With PBEsol on rescaled r2SCAN geometries (VASP), we obtain for Ga substituting for Si at the (111) coherent twin boundary in Si in Fd-3m, cubic (q = -1, with respect to the same defect in the bulk) (remark: not checked against measurements) a site energy (1.2 Å from the fault's middle, in hexagonal stacking) of -0.021 eV and a site energy (2.0 Å from the fault's middle, in cubic stacking) of -0.001 eV.

Calculations on substitutional Tl on the Ge site at the (111) extrinsic stacking fault in Ge in Fd-3m, cubic (q = -1, with respect to the same defect in the bulk) with r2SCAN (VASP) (remark: not checked against measurements) yield a site energy (1.2 Å from the fault's middle, in cubic stacking) of 0.014 eV, a site energy (2.0 Å from the fault's middle, in hexagonal stacking) of -0.030 eV, a site energy (4.5 Å from the fault's middle, in hexagonal stacking) of -0.034 eV, a site energy (5.3 Å from the fault's middle, in cubic stacking) of 0.002 eV and a site energy (8.6 Å from the fault's middle, in cubic stacking) of 0.004 eV.

With PBEsol on rescaled r2SCAN geometries (VASP), we obtain for substitutional P on the Si site at the (4,4) quadruple Shockley stacking fault on the (0001) plane in SiC in P6$_3$mc, hexagonal (4H, Zhdanov indices toward the Si-face, defect charge +1, vs. its bulk cubic site on the low-energy side of the polar SF) (remark: not checked against measurements; uncertain by about 0.01 eV from the potential step across the fault) a site energy (0.9 Å from the fault's middle towards the anion face, in hexagonal stacking) of 0.171 eV, a site energy (1.6 Å from the fault's middle towards the cation face, in cubic stacking) of 0.122 eV and a site energy (3.5 Å from the fault's middle towards the anion face, in cubic stacking) of 0.098 eV.